Calculated properties

CSScY (R3m) by WC (remark: doubtful: it includes the strain energy of another functional's geometry) => formation energy from the elements -1.46 eV per atom
intermetallic ScPd2Ga (P63/mmc) by HSE (remark: doubtful: it includes the strain energy of another functional's geometry) => formation energy from the elements -1.01 eV per atom
barium gold arsenide (BaAu4As2) (C2/m) by r2SCAN+SOC => formation energy from the elements -0.39 eV per atom
potassium lead chloride (K3Pb2Cl8) (P-1) by GGA-PBEsol => formation energy from the elements -1.43 eV per atom
LaPtAuSi2 (P4/nmm) by r2SCAN+SOC (remark: doubtful: it includes the strain energy of another functional's geometry) => formation energy from the elements -1.01 eV per atom
molybdenum aluminum carbide (Mo3Al2C) (P4132) by r²SCAN (remark: doubtful: it includes the strain energy of another functional's geometry) => formation energy from the elements -0.22 eV per atom
intermetallic TiNi5 (Cmmm) by r²SCAN => formation energy from the elements -0.27 eV per atom
FeN4 (iron tetranitride) (P-1) by r²SCAN (remark: doubtful) => formation energy from the elements 0.51 eV per atom
lead tin telluride (Pb4SnTe5) (I4/mmm) by PET-OMat-S (machine-learned potential) => formation energy from the elements -0.39 eV per atom
niobium tungsten nickel germanide (NbW3Ni4Ge4) (Pm) by HSE => formation energy from the elements -0.19 eV per atom
HfTiB4 (I-4m2) by GGA-PBEsol => formation energy from the elements -1.05 eV per atom
CdLi2S4Si (I-4) by r2SCAN+D4 => formation energy from the elements -1.19 eV per atom
indium tin telluride (InSn2Te4) (I-42d) by r²SCAN => formation energy from the elements -0.26 eV per atom
NbPtS2SeTe (P1) by GAM (remark: doubtful: it includes the strain energy of another functional's geometry) => formation energy from the elements -0.18 eV per atom
Li2MgS2Se2Sn (Pc) by GGA-PBEsol => formation energy from the elements -0.99 eV per atom
Ba3NiRu2Ir3Sb6 (F222) by r²SCAN => formation energy from the elements -0.55 eV per atom
intermetallic UNiPt4 (F-43m) by MACE-MPA-0 (machine-learned potential) => formation energy from the elements -0.43 eV per atom
intermetallic Ta2MoCo (P4/mmm) by r²SCAN => formation energy from the elements -0.09 eV per atom
intermetallic Mg4Au3Bi (R-3m) by OFR2 (remark: doubtful: it includes the strain energy of another functional's geometry) => formation energy from the elements -0.42 eV per atom
As4HgIn4Se (R3m) by r2SCAN+SOC => formation energy from the elements -0.38 eV per atom
zirconium aluminum oxide (Zr6AlO) (R-3) by r²SCAN => formation energy from the elements -0.84 eV per atom
strontium manganese fluoride (SrMn2F6) (C2/m) by r²SCAN (remark: not the ground state) => formation energy from the elements -3.31 eV per atom
Pt7AlGe2 (I4/mmm) by r2SCAN+D3(BJ)-ATM => formation energy from the elements -0.54 eV per atom
InGaSeTe (P3m1), sheet, 1 layer by rVV10 => formation energy from the elements -0.27 eV per atom
Ag4Hg2S5Se3Sn2 (P1) by LDA (remark: doubtful: it includes the strain energy of another functional's geometry) => formation energy from the elements -0.26 eV per atom
PtCd3Ag (Cm) by SOGGA (remark: doubtful: it includes the strain energy of another functional's geometry) => formation energy from the elements -0.15 eV per atom
CGe4SiSn2 (Pm) by GGA-PBEsol => formation energy from the elements 0.32 eV per atom
TaPt2 (Immm) by HSE (remark: doubtful: it includes the strain energy of another functional's geometry) => formation energy from the elements -0.90 eV per atom
potassium iridium sulfide (KIrS2) (R-3m) by MACE-MPA-0 (machine-learned potential) => formation energy from the elements -0.69 eV per atom
AsLi2S4Tl (I-42m) by r²SCAN => formation energy from the elements -0.78 eV per atom
SmH2 (Fm-3m) by GGA-PBEsol => formation energy from the elements -0.64 eV per atom [measured: formation enthalpy -187.4 kJ/mol (single crystal, 298 K)]
Hf4Sb2AsP (P-3m1) by r²SCAN => formation energy from the elements -1.01 eV per atom